Ca3YB8O15N (P63) / DFT (r2SCAN) / highest vibration at Γ, without the longitudinal shift: 1569 cm⁻¹ / share of the strongest infrared line between 770 and 1250 cm⁻¹ in the strength of all: 18 % / strength of the strongest infrared line between 770 and 1250 cm⁻¹: 5135 km/mol per formula unit / strength per volume of all the infrared lines between 770 and 1250 cm⁻¹: 48.33 km/mol per Å³ / strongest infrared line between 770 and 1250 cm⁻¹: 780 cm⁻¹
(10-11)-oriented Sc2ReTc3 surface (P63/mmc) / DFT (r2SCAN) / work function: 3.47 eV
CoPtO2 (R-3m) / DFT (r2SCAN) / bulk modulus: 264 GPa
HfZrC (R-3m) / DFT (r2SCAN) / spin polarisation of the current, negative for the minority spin: 0.00 % / lowest plasma frequency of any direction: 1.30 eV / highest plasma frequency of any direction: 3.15 eV / resistivity times mean free path: 24.7 10⁻¹⁶ Ω m² / resistivity times mean free path, along the best axis: 18.0 10⁻¹⁶ Ω m² / resistivity times mean free path, along the worst axis: 100.7 10⁻¹⁶ Ω m²